First-principles data

[HSE06 hybrid DFT] LaTiO3 [C2/m], (001) surface, 17.5 Å film (remark: doubtful: the gap is so narrow that the bands may be crossed or inverted): calculated smallest direct gap = 0.262 eV; vs lab value: bulk LaTiO3 (orthorhombic perovskite, Pbnm, Pnma): band gap 0.2 eV
[HSE06 hybrid DFT] Ca2AlTaO6 [P21/c], (010) surface, 8.1 Å film: calculated smallest direct gap = 4.741 eV
[HSE12] LiYPo2 [R-3m]: calculated smallest direct gap = 2.801 eV
[GGA-PBEsol] AlZnSbTe(11-20) [#160], 6.5 Å slab: calculated smallest direct gap = 0.631 eV